Calculated properties

a mean-field microkinetic model on optB88-vdW//rev-vdW-DF2 (worse than guessing on published processes) run on Ni(iPr-dad)2 plus O2 thermal ALD route to Ni on Ni(111), precursor dosed first, doses: 10 Pa for 2 s then 100 Pa for 10 s, with 5 s purges, iPr-dad: 1,4-diisopropyl-1,4-diazabutadiene (remark: this model missed its lab check; the growth of metal is probably false, as such processes give oxides; the model has no sink for the precursor's carbon, so any that stays limits growth; saturation is unsure, as dense layers rebuild the surface; self-limited growth) finished: net Ni growth per cycle (300 °C) = 1.2 atoms/nm², net Ni growth per cycle (400 °C) = 1.6 atoms/nm²